- Ta3V3SiGe2 [P-62m]: HSE calculated electronic band gap 0.00 eV
- Sr3In2P4 [Pnnm]: DFT-LDA (remark: doubtful: it includes the strain energy of another functional's geometry) E_form -0.86 eV atom⁻¹
- TaMnNiRh5 [Pmmm]: MACE-MPA-0 (machine-learned potential) transverse elastic wave velocity in the polycrystal 3.120 km/s, Debye characteristic temperature from elastic data 427.9 K
- Ni3AgSn2Bi [Cm], (010) surface, film 6.3 angstroms in thickness: HISS calculated electronic band gap 0.00 eV
- Ga4Al3N5P2 [Cm]: GGA-PBEsol calculated energy of the lowest unoccupied state relative to the highest occupied state 0.000 eV
- FeRhCoGa [F-43m], (110) surface, film 4.1 angstroms in thickness: HSE (remark: doubtful) spin polarisation near the Fermi level 11.69 %
- BaCaMg [C2/m], Na substituting for Ca, 1 in 12: r²SCAN a-axis lattice constant 12.21 Å, unit-cell parameter b 7.092 Å, lattice parameter c 7.429 Å, average distance from the dopant site to its 12 nearest neighbors 3.863 Å, volumetric strain based on volume per atom -0.627 %
- Ni3GeSe4 [I-42m], (100) surface, 5.4 Å film: vdW-DF-cx DOS near EF (about ±0.2 eV) 0.711 states/eV per atom
- 312 MAX phase Zr3C2Sn, Sc-for-Zr substitution (ScZr) (3-fold site), 1 in every 18 substituted: MACE-MPA-0 (machine-learned potential) energy of substitution 0.17 eV
- In2MnHfTiS6 [C2]: AM05 (remark: doubtful: it includes the strain energy of another functional's geometry) E_form -0.88 eV atom⁻¹
- La3SeO3 [R-3], neutral O-site vacancy (VO), vs. pure elements, 28 atoms/cell: HSE (remark: doubtful: it includes the strain energy of another functional's geometry) defect formation energy 6.24 eV
- Ca3Mg2Cu2P4 [P-3m1]: B1WC calculated largest gap near EF 1.140 eV, calculated energy of the lowest unoccupied state relative to the highest occupied state 1.140 eV
- Zr3SiN [Cmcm], (100) surface, film 6.9 angstroms in thickness: DFT-LDA DOS near EF (about ±0.2 eV) 0.923 states/eV per atom
- Ga6P5As [C2]: GGA-PBEsol transverse elastic wave velocity in the polycrystal 3.427 km/s, Debye characteristic temperature from elastic data 413.4 K
- ZnGa6SnN8 [Pm], neutral interstitial Ga (Ga_{i}), vs. pure elements, 32 atoms/cell: DFT-LDA (remark: doubtful: it includes the strain energy of another functional's geometry) defect formation energy 5.70 eV
- Sr2CaAu [Cmcm], Na-for-Ca substitution (NaCa), 1 in every 6 substituted: LAK (remark: doubtful: it includes the strain energy of another functional's geometry) energy of substitution 0.31 eV
- CuNiV2O7 [Cc]: OFR2 largest single-site spin moment (m_max) 1.571 μ_B
- HfTiS2Se2 [C2/m], sheet, 1 ML: r²SCAN calculated electronic band gap 0.33 eV
- CoNiAl6 [R3m]: BEEF-vdW DOS near EF (about ±0.2 eV) 0.683 states/eV per atom, spin polarisation near the Fermi level -37.00 %, largest single-site spin moment (m_max) 1.400 μ_B
- ScAgSnS4 [Imma], neutral Ag vacancy, 28-atom cell, from the pure elements: r2SCAN+D3(BJ)-ATM defect formation energy 1.49 eV
- MnNi3 [I4/mmm], (100) surface, film 7.0 angstroms in thickness: HSE net spin moment 1.61 Bohr magnetons per atom
- SrMg2PtSi [I4mm], (100) surface, film 11.0 angstroms in thickness: r²SCAN DOS near EF (about ±0.2 eV) 0.531 states/eV per atom
- ZrMn6AlSn5 [P-6m2], neutral antisite Al on the Sn sublattice (AlSn) (site 3 of 4), 39-atom supercell: DFT-LDA DOS near EF (about ±0.4 eV) 0.788 states/eV per atom, spin polarisation near the Fermi level 17.82 %, largest single-site spin moment (m_max) 2.039 μ_B
- ZnGeO3 ilmenite, Rh-for-Ge substitution (RhGe), 1 in every 8 substituted: r2SCAN+D3(BJ) (remark: doubtful: the run may have ended in a false, metastable or unconverged electronic or spin state) largest single-site spin moment (m_max) 0.507 μ_B